HgCd$_{4}$S$_{3}$Se$_{2}$ (Imm2) by r2SCAN meta-GGA => mean atomic volume 26.9 Å^3/atom